Computed values

With r2SCAN, we obtain for TaZr3Sc2N6 (space group C2/m, No. 12) a colour CIELAB (L*) of 94, a colour CIELAB (a*) of -5, a colour CIELAB (b*) of 18 and a colour CIELAB (C*) of 19.
With r2SCAN, we obtain for AuTiZr2C (space group P4/mmm, No. 123) a colour CIELAB (L*) of 75, a colour CIELAB (a*) of -2, a colour CIELAB (b*) of -1 and a colour CIELAB (C*) of 2.